Calculated properties

## TaNb3As2P2 in Cm
PBEsol results
enthalpy of formation: -0.90 eV/atom